DFT results

## BiB2Se6 in P2/c
r²SCAN+rVV10 results
volume: 28 Å³ per atom

## MgTi3O4 in Cm
r²SCAN+U results
calculated band gap: 0.0 eV